Simulation summary

r2SCAN+rVV10 run on Ag3Cu (I4/mmm) finished: formation energy = 0.1 eV atom⁻¹
MEAM (force field) run on MoPt2 (Immm), -3% uniaxial strain along [010] finished: lowest ω_opt(Γ) (< 0 if imaginary) = 98.48 cm^-1
r²SCAN run on In2PbI6 (R3) (remark: doubtful) finished: hole eff. mass (directional harmonic avg.) = 2.854 m0
rMS-RPBEl run on Sc6In4AlGa (I4/mmm) finished: electronic density of states near the Fermi level (within about 0.4 eV) = 0.816 states/eV per atom